Simulation summary

An O atom (bonded to 1 In and 2 Ga; to 1 In, 2 Ga and 1 Zn without the defect; 2.96 Å from the defect) at an O vacancy (charge 0; the missing O was bonded to 1 In, 1 Ga and 1 Zn; nearest metals Zn at 1.7 Å, Ga at 1.7 Å, In at 2.5 Å, Ga at 2.6 Å and In at 2.9 Å) in amorphous InGaZnO4 was studied in DFT (r2SCAN) (remark: such values missed their lab check; a learned potential made the glass; includes a lasting rearrangement of the glass), where its quadrupole coupling C_Q of ¹⁷O equals 3.81 MHz and its field-gradient asymmetry η equals 0.65.

A C atom (bonded to 3 H and C; one of 3 alike) of intact adsorbed tBuCOOH on amorphous SiO2 after drying, with 1.4 free OH/nm² and exposed, strained Si centers (coverage 0.69 per nm²) was studied in r2SCAN on r2SCAN+rVV10 geometries (remark: one small patch, and a learned potential made the glass; the surface is metastable, as it has a lower form; at best metastable, as a reacted form is lower), where its Bader charge of C (ground state) equals 0.03 e, its Bader charge of C (with the core hole, counting its charge) equals -1.10 e, its adsorbate's gain of Bader electrons with the core hole (which overstates the charge transfer) equals 0.07 and its range of the initial-state C 1s shifts over the like atoms (highest less lowest) equals 0.23 eV.

1H-NbS2 monolayer, free-standing, with one top-side S point vacancy and one Ti atom (where it lands from above) was studied in rev-vdW-DF2, where its Bader charge of Ti equals 1.01 e, its Hirshfeld moment of Ti equals 0.00 μB, its net spin moment equals 0 μB, its shortest Ti-S distance equals 2.29 Å and its shortest Ti-Nb distance equals 2.74 Å.

the Li–Kr pair (neutral atoms, isolated) (lowest electronic state found, positive if the Kr end is positive) was studied in scalar-relativistic r2SCAN, where its dipole moment (2.4 Å apart) equals 3.43 D, its dipole moment (2.6 Å apart) equals 2.98 D, its dipole moment (2.8 Å apart) equals 2.49 D, its dipole moment (3 Å apart) equals 1.96 D and its dipole moment (3.25 Å apart) equals 1.37 D.

Within optB88-vdW//rev-vdW-DF2, the reaction SiCl3I* → SiCl3* + I* on Si-terminated C54-TiSi2(111) precovered with 8.8 Si per nm² (1.36 nm² cell) (remark: the same calculation in rev-vdW-DF2 missed its lab check on clean surfaces' barriers) is found to have an activation barrier from the adsorbed reactant of 0.43 eV, a reverse activation barrier from the separately adsorbed products of 1.20 eV and an energy of the transition state relative to the gas-phase reactant of -0.18 eV.

Within DD-RSH-CAM, fluorine incorporated on the oxygen sublattice in ordered Hf0.5Zr0.5O2 (P-1, no. 2) (an ordered alloy, on the 2i site with 1 Hf + 2 Zr + 1 O neighbours at a mean 2.20 Å) (remark: a further charge may be stable; this method missed its lab check) is found to have a highest stable charge of 1 e and a lowest stable charge of 0.00 e.

the reaction SiBr3N(CH3)2* → N(CH3)2* + SiBr3* on Si-terminated hexagonal MoSi2(10-11) was studied in rev-vdW-DF2 (remark: this method missed its lab check; a lower path, on which other bonds change too, may exist), where its activation barrier from the adsorbed reactant equals 1.40 eV and its energy of the transition state relative to the gas-phase reactant equals 0.67 eV.

Within a mean-field microkinetic model on rev-vdW-DF2 (worse than guessing on published processes), Ir-on-Ir(111) thermal ALD with Ir[MeC(NMe)2](CO)2 and O2 half-cycles (doses: 10 Pa for 2 s then 100 Pa for 10 s, with 5 s purges, Me-amd: N,N'-dimethylacetamidinate) (remark: this model missed its lab check; the model has no sink for the precursor's carbon, so any that stays limits growth; rests on which adsorbates are assumed to crowd each other; the precursor may go on decomposing, so the real window may end far lower; the film may be impure; by-products leave only because the model's crowding weakens their binding) is found to have a lowest temperature of the ALD window (scanned from 50 to 400 °C) of 225 °C.